Computed values

Formula; Symmetry; Functional; Result
trigonal Li1 Na1 O2 Zn1; P3m1; r2SCAN, averaged at 300 K; mean hole mass 3.02 mₑ
SnICl; Pnma; a calculation of effective masses (r2SCAN on HSE06+D3's structure, without spin-orbit coupling); "mean hole mass 0.78 mₑ; density-of-states mass of the electrons 1.41 mₑ; electron mass in the lightest direction 0.26 mₑ; electron mass in the heaviest direction 2.24 mₑ; electrons' distance to the next band at their edge 0.04 eV; density-of-states mass of the holes 1.41 mₑ"
rhombohedral S1 Sb2 Se2; R-3m; r2SCAN+rVV10, averaged at 300 K; mean hole mass 0.19 mₑ
rhombohedral Na2 O6 Sn1 Te1; R-3; a calculation of effective masses (r2SCAN on HSE06's structure, without spin-orbit coupling); "mean hole mass 3.05 mₑ; density-of-states mass of the electrons 0.47 mₑ; electron mass in the lightest direction 0.38 mₑ; electron mass in the heaviest direction 0.53 mₑ; electrons' distance to the next band at their edge 5.00 eV; density-of-states mass of the holes 5.79 mₑ"
monoclinic Bi2 Rb1 S4 Tl1; C2; r2SCAN, averaged at 300 K; mean hole mass 0.66 mₑ
orthorhombic Ca2SnO4 (calcium orthostannate); Pbam; r2SCAN, averaged at 300 K; mean hole mass 3.017 mₑ
orthorhombic Ag2 S4 Sn1 Sr1; I222; r2SCAN, averaged at 300 K; mean hole mass 0.457 mₑ
SrSnS3; Pnma; r2SCAN+rVV10, averaged at 300 K; mean hole mass 1.02 mₑ
hexagonal Na2O2 (sodium peroxide); P-62m; r2SCAN, averaged at 300 K; mean hole mass 3.54 mₑ
vacancy-ordered double perovskite K2PdCl6; Fm-3m; r2SCAN, averaged at 300 K; mean hole mass 1.907 mₑ
tetragonal Cl4 I1 In1 Sn2; I4/mcm; r2SCAN, averaged at 300 K; mean hole mass 0.61 mₑ
K2MnTe2; Ibam; r2SCAN+rVV10, averaged at 300 K; mean hole mass 4.52 mₑ